| Compound | Symmetry | Method | S–neighbour distance averaged over the 4 closest atoms [Å] |
|---|---|---|---|
| triclinic LiCuGa2Se3S | P1 | HSE06 | 2.335 |